Simulation summary

* titanium aluminide (P4/mmm), V_Ti–N complex, N with 2 Al and 3 Ti neighbors: r2SCAN (remark: run without spin, though r2SCAN would give the crystal moments) shortest N-Al distance 1.98 Å, shortest N-Ti distance 2.00 Å, distance of N from the nearest ideal Ti site (a vacated one) 1.91 Å
* titanium trialuminide (I4/mmm), V_Al–N complex, lowest-energy Al site, N coordinated by 3 Al and 2 Ti: r2SCAN shortest N-Al distance 1.96 Å, shortest N-Ti distance 1.96 Å, distance of N from the nearest ideal Al site (an occupied one) 1.86 Å, distance of N from the nearest vacated Al site 2.0 Å
* aluminum (Fm-3m), complex of off-centre F_Al with one N interstitial, 108-site cell, pair separation 3.16 Å, no common host neighbours, F with 3 and N with 3 Al neighbours: r2SCAN shortest N-Al distance 1.81 Å